DFT results

formula  case  method  remark  d_Ir-O [Å]  shortest Ir–Ir bond [Å]  longest Ir-Ir bond distance [Å]  Ir–Ru bond length to the adsorbate [Å]
0.25 ML O(fcc)/Ir(111)-(2×2)  surface Ir atom (bonded to O and 9 Ir, and to Ru of the adsorbate; 1.2 Å below the adsorbate-free surface's top heavy atom) beside the adsorbed product of the step Ru(EtCp)2 → Ru(EtCp)* + EtCp*, θ = 0.98 nm⁻²  r2SCAN+rVV10  the product may have lower forms  2.05  2.60  2.83  2.58